compound & symmetry & method & volume [Å³ per atom] \\
\hline
TaGaCd$_2$P$_4$ & Pmm2 & PET-OMat-S (machine-learned potential) & 24 \\